formula; space group; case; functional; remark; result
Sn2SSe; R-3m; (11-20) surface, 6.3 Å film; HSE06; doubtful: the step to a band edge, which was taken from another method's bands, may not hold here; calculated band-gap energy 0.00 eV
GaAlNP; Pmm2; Se substituting for P, 1 in 8; PBE; -; mean density of states in a window of roughly ±0.4 eV centred on EF 0.070 states/eV per atom